Calculated properties

## Y2TeSe2 (Immm), at T = 600 K
r2SCAN+rVV10 results
lattice thermal conductivity κL in the a direction: 2.5 W/m-K
lattice thermal conductivity along the b axis: 2.8 W/m-K
κ_lat (c axis): 1.4 W/m-K